First-principles data

Crystal & Symmetry & Functional & Remark & Energy of formation [eV per atom] \\
\hline
PdCuO$_{2}$ (palladium copper oxide) & R$\bar{3}$m & r²SCAN & - & -0.5 \\
Al5N2PAs2 & R3m & r²SCAN & - & -0.7 \\
BaNi2Cd & R-3m & LDA & - & -0.1 \\
Mg$_{2}$RuGa$_{3}$ intermetallic & R$\bar{3}$m & mBEEF & doubtful: it includes the strain energy of another functional's geometry & -0.4 \\
Na2RuI6 & R-3 & LDA & doubtful: it includes the strain energy of another functional's geometry & -0.9 \\
TiNi$_{2}$Al$_{3}$ intermetallic & P$\bar{3}$m1 & SevenNet-l3i5 (machine-learned potential) & - & -0.6 \\
HfSn$_{3}$S$_{8}$ (hafnium tin sulfide) & R$\bar{3}$m & BLYP & - & -0.6 \\
AlGaSbBi & I2$_{1}$2$_{1}$2$_{1}$ & PBEsol & - & 0.0 \\
MgZn4O5 & R-3m & mBEEF & doubtful: it includes the strain energy of another functional's geometry & -1.8 \\
Ba$_{2}$NbSnO$_{6}$ (barium niobium tin oxide) & Fm$\bar{3}$m & TPSS & - & -2.6 \\
La$_{6}$As$_{2}$Se$_{3}$S & C2 & BLYP & doubtful: it includes the strain energy of another functional's geometry & -2.0 \\
Zn$_{2}$GeSiSb$_{3}$As & P1 & r2SCAN+SOC & doubtful: it includes the strain energy of another functional's geometry & -0.1 \\
WVPd4 & P4/mmm & r²SCAN & - & -0.1 \\
ordered MgTe$_{0.25}$Se$_{0.75}$ & Pm$\bar{3}$m & PET-OMat-S (machine-learned potential) & - & -1.1 \\
YAlCO & R-3m & PBEsol & - & -1.7 \\
Mg$_{3}$PtZn$_{3}$Ge$_{2}$ (magnesium platinum zinc germanide) & P$\bar{6}$2m & optB88-vdW & - & -0.4 \\
Sr$_{4}$GeTeI$_{2}$ & P2/m & HSE06 & - & -1.5 \\
Nb$_{3}$ZrC$_{2}$N$_{2}$ & P3m1 & r2SCAN+SOC & - & -0.8 \\
LiAg$_{4}$Br$_{5}$ (lithium silver bromide) & I4/m & PBEsol & - & -0.6 \\
BaZrAs2O8 & P-3m1 & r²SCAN & - & -2.4 \\
GeSbTe$_{3}$ & R3m & r2SCAN+rVV10 & - & -0.1 \\
MgGeS$_{2}$ & P6$_{3}$mc & LDA & - & -0.8 \\
MgPtAl$_{5}$ intermetallic & P4/mmm & r2SCAN-L & - & -0.3 \\
FrBrCl & C2/m & PET-MAD-S 1.6+D3(BJ) (machine-learned potential) & - & -1.7 \\
PbReF6 & R-3 & PBEsol & - & -2.1 \\
La$_{3}$YO$_{8}$ (lanthanum yttrium oxide) & Cm & PBEsol & - & -3.0 \\
In2AlBSb4 & Amm2 & PET-OMAD-S (machine-learned potential) & - & 0.2 \\
Sc$_{2}$NiAg intermetallic & P4/mmm & AM05 & doubtful: it includes the strain energy of another functional's geometry & -0.4 \\
SnHfO$_{3}$ (tin hafnium oxide) & P2$_{1}$/m & TPSS & - & -2.7 \\
CaLiTeI & R3m & LDA & - & -1.5 \\
NaAgAlF$_{6}$ (sodium silver aluminum fluoride) & C2 & SOGGA & - & -2.5 \\
InSiS$_{3}$ & P$\bar{3}$1m & PET-OMat-S+D3(BJ) (machine-learned potential) & - & -0.7 \\